BOF (space group Pnma), (010) surface by r²SCAN -> surface formation energy 0.10 J/m2